Ni, W$_{Ni}$ center, 6.25% W; PBEsol+DMFT; largest paramagnetic-state d-shell local moment at long times: 0.308 μ_B; largest unscreened (instantaneous) d-shell local moment: 1.035 μ_B
MgAg$_{2}$MnO$_{4}$ (P2/m, monoclinic); PBEsol+DMFT; largest paramagnetic-state d-shell local moment at long times: 3.001 μ_B; largest unscreened (instantaneous) d-shell local moment: 3.190 μ_B